Calculated properties

Within RPBE//r2SCAN+rVV10, the etch step (*O)3Si(CH3) + HF(g) + NH3(g) → (*O)2SiF(CH3) + *OH + NH3(g) (HF breaking the Si-O back bond, with NH3 as the proton's relay) on α-cristobalite SiO2(101) with 4.9 × 10¹⁴ Si-CH3 cm⁻² (1.63 nm² cell) (remark: not checked against measurements) is found to have a co-adsorption energy of both molecules before reaction (negative if bound) of -0.47 eV, a reaction energy (from the separated reactants to the separated products) of 0.31 eV, a reaction energy (from the separated reactants to the separated products, at the best site found) of -0.07 eV and a reaction energy (from the separated reactants to the adsorbed products, before desorption) of 0.77 eV. An F atom (bonded to 2 Hf of the surface; one of 2 alike) of reacted XeF2 (split into Xe (on Hf) and 2 × F (on Hf)) on bare, unpassivated (001) surface of the monoclinic polymorph of HfO2 (coverage 0.95 per nm²) was studied in HSE06 ΔSCF on r2SCAN+rVV10 geometries (remark: not checked against measurements; the surface is metastable, as it has a lower form; other products may be lower), where its core-level F 1s binding-energy shift (relative to F bonded to Xe in gaseous XeF2) equals -0.94 eV. the reaction Ni(dmap)* → Ni* + dmap* on Al-terminated Ni2Al3(10-11) (dmap: 1-dimethylamino-2-propoxide) was studied in harmonic transition-state theory on optB88-vdW//rev-vdW-DF2 (remark: the same calculation in rev-vdW-DF2 missed its lab check on barriers; an earlier saddle may be higher), where its log10 of the forward rate constant in s⁻¹ (200 °C) equals 4.1, its log10 of the forward rate constant in s⁻¹ (300 °C) equals 5.5, its log10 of the forward rate constant in s⁻¹ (400 °C) equals 6.6 and its log10 of the backward rate constant in s⁻¹ (300 °C, per site at unit coverages) equals 7.4. Within ωB97M-V/SMD//B3LYP-D4 with no outer waters, aqueous [Pb(H3SiO4)(OH)(H2O)2] (seesaw, singlet, ligand bound by 1 O, protonated at O ×3; ligand, in any protonation state: silicate) is found to have a HOMO energy of -9.782 eV, a LUMO energy (may be a diffuse state) of 0.678 eV, a continuum solvation energy of -172.7 kJ/mol and a dipole moment of 10.07 D. Within r2SCAN meta-GGA, a Zn atom (bonded to 4 O; 3.73 Å from the defect) at an O vacancy (charge 0; the missing O was bonded to 1 In and 3 Zn; nearest metals In at 2.1 Å, Zn at 2.2 Å, Zn at 2.5 Å, Zn at 2.7 Å and Zn at 3.1 Å) in amorphous In-Zn oxide (In:Zn = 1:5) (remark: not checked against measurements; a learned potential made the glass; it may ionize in a larger cell; with the core hole its sign may differ) is found to have an initial-state Zn 1s binding-energy shift (relative to its element's mean in the defect-free film) of 0.18 eV and an initial-state Zn 1s binding-energy shift (relative to the same atom without the defect) of 0.07 eV. Within r2SCAN meta-GGA, an O atom (bonded to 2 In and 1 Zn; 3.66 Å from the defect) at interstitial H (charge +1; as a hydroxyl; nearest metals Zn at 2.4 Å, Zn at 2.4 Å, In at 2.6 Å, Ga at 2.7 Å and In at 2.9 Å) in a-InGaZnO (In:Ga:Zn = 5:1:6) (remark: such values missed their lab check; a learned potential made the glass) is found to have a quadrupole coupling C_Q of ¹⁷O of 4.30 MHz and a field-gradient asymmetry η of 0.47. Within rev-vdW-DF2, solid In2(C10H22N2O2)(iPr)4 (C10H22N2O2 has SMILES CC(C)(C)N([O-])CCN([O-])C(C)(C)C) (molecular crystal, space group P21/c, 4 formula units per primitive cell, hypothetical packing copied from the Ga analogue) (remark: the real compound may be bridged, and far less volatile) is found to have a mean In-O bond length of 2.170 Å, a mean In-C bond length of 2.215 Å, a mean In-N bond length of 2.327 Å, a shortest intermolecular C-C contact of 3.33 Å, a shortest intermolecular H-H contact of 2.22 Å and a shortest intermolecular C-H contact of 2.80 Å. Within r2SCAN meta-GGA, α-Ga2O3 (R-3c) with Sn on 1.56% of the Ga sites (6.5×10²⁰ cm⁻³) (periodic array of neutral dopants, at the undoped r2SCAN lattice, no spin-orbit coupling) (remark: the same calculation in HSE06 missed its lab check) is found to have a computed change in the band gap on doping (between the host-like band edges) of -0.042 eV.